First-principles data

A surface Si atom (bonded to 3 Si, and to C of the adsorbate; 2.0 Å below the adsorbate-free surface's top heavy atom) beside reacted CF2 (turned into CClF2 (with Cl from the slab, on Si)) on Si(111) surface with each outermost Si atom capped by one Cl atom (surface coverage 0.87 nm⁻²) was studied in r²SCAN+rVV10 (remark: other products may be lower), where its bond length d(Si-Si) equals 2.35 Å and its length of the Si-C bond to the adsorbed species equals 1.96 Å.
A surface Si atom (bonded to Si and 2 Ge, and to C of the adsorbate; 0.4 Å below the adsorbate-free surface's top heavy atom) beside reacted AlMe2Cl (split into CH3AlCl (on Ge and Si) and CH3 (on Si)) on buckled-dimer Si$_{0.5}$Ge$_{0.5}$(100)p(2×2) surface without adsorbates (surface coverage 0.82 nm⁻²) was studied in r²SCAN+rVV10 (remark: one random arrangement of the alloy; other products may be lower), where its bond length d(Si-Si) equals 2.35 Å, its shortest Si–Ge bond equals 2.41 Å, its longest Si-Ge bond distance equals 2.46 Å and its length of the Si-C bond to the adsorbed species equals 1.88 Å.